[DFT-PBEsol] 21R-carborundum, under uniaxial strain of +1.5% in the [1-100] direction: hole mass (harmonic mean over directions) = 0.568 m_e, energy relative to the unstrained cell = 3.287 meV/atom, uniaxial stress, positive in tension = 6.824 GPa; vs measured: unstrained SiC (4H, P63mc): hole mass = 1 m_e (density-of-states)
[DFT-r2SCAN] rhombohedral RbLaS2 in R-3m, under uniaxial strain of +1.6% in the [0001] direction: hole mass (harmonic mean over directions) = 0.750 m_e
[DFT-PBEsol] orthorhombic CaPbO2 in Pmma: hole mass (harmonic mean over directions) = 0.323 m_e, shear modulus (Hill average) = 19.83 GPa, Young's modulus (Hill average) = 54.01 GPa, Poisson's ratio (Hill average) = 0.362, longitudinal speed of sound in a polycrystal = 3.545 km/s
[PBE+D3] trigonal ordered CaZnS1.5Se0.5 in P3m1: hole mass (harmonic mean over directions) = 0.483 m_e